Calculated properties

r²SCAN predicts that PdV$_{6}$Sb [Pm$\bar{3}$] (remark: doubtful: two programs disagree under PBEsol) has a net magnetic moment μ of 0.41 μ_B/atom.
mTASK predicts that NaGdSe2 [R-3m] (-1.6% biaxial strain in the (0001) plane) has a net magnetic moment μ of 1.75 μ_B/atom.
WC predicts that MnNi5 [P2/m] has a net magnetic moment μ of 1.00 μ_B/atom.
r²SCAN gives ZnMnLa$_{6}$N$_{2}$ [I4/mmm] (+2.4% biaxial strain in the (110) plane, other dimensions held) a net magnetic moment μ of 0.19 μ_B/atom.
r²SCAN predicts that Al$_{2}$Fe [Fmmm] (remark: doubtful) has a net magnetic moment μ of 0.00 μ_B/atom.
HSE gives InMn$_{4}$Nb [F$\bar{4}$3m] a net magnetic moment μ of 2.33 μ_B/atom.
r²SCAN predicts that V$_{2}$CuAgO$_{4}$ [P$\bar{6}$m2] has a net magnetic moment μ of 0.40 μ_B/atom.
LDA (VWN) gives Al$_{2}$Co$_{3}$V [P4/mmm] (+1.2% uniaxial strain along [001]) a net magnetic moment μ of 0.23 μ_B/atom.
r²SCAN+rVV10 gives PtCo$_{2}$Ni [P4/mmm] a net magnetic moment μ of 1.27 μ_B/atom.
HSE gives AlCo$_{2}$Mn [Fm$\bar{3}$m] a net magnetic moment μ of 1.82 μ_B/atom. When AlCo2Mn (Fm-3m) is measured, the saturation moment per atom is 1.01 μB (bulk).
GGA-PBEsol predicts that Ba2CuNiO4 [C2/m] has a net magnetic moment μ of 0.12 μ_B/atom.
r²SCAN+rVV10 gives full-Heusler GaMnCo$_{2}$ a net magnetic moment μ of 1.09 μ_B/atom. Measurements on GaMnCo2 (Fm-3m) find a saturation moment per atom of 1.01 μB (cubic Heusler).
GGA-PBEsol gives monoclinic wolframite-type copper tungstate (remark: not the ground state) a net magnetic moment μ of 0.17 μ_B/atom.
rev-vdW-DF2 predicts that Mn3PtC [P-4m2] (on the lattice of Mn3PtN) has a net magnetic moment μ of 0.00 μ_B/atom.
HSE predicts that FePt2In [P4/mmm] (remark: not the ground state) has a net magnetic moment μ of 0.92 μ_B/atom.
WC gives MnTiF6 [R-3] a net magnetic moment μ of 0.62 μ_B/atom.